DFT results

PBEsol on HSE06 geometries gives the germanium–vacancy complex (Ge_Si–V_N) in β-silicon nitride in P6_3/m (charge -2, spin 1/2, on the N site with 3 Si at a mean 1.74 Å, about Cs symmetry, nucleus: N with 3 Si at 1.73 to 1.74 Å, 3.52 Å from the atom with the most spin, mean of 2 alike) an isotropic part of the nitrogen-14 hyperfine tensor of 1.31 MHz, a nitrogen-14 anisotropic hyperfine parameter (A∥ − a)/2 of 0.38 MHz, a C_Q(¹⁴N) of -2.10 MHz and a spin density integrated over the atom's Voronoi cell of 0.011 electrons.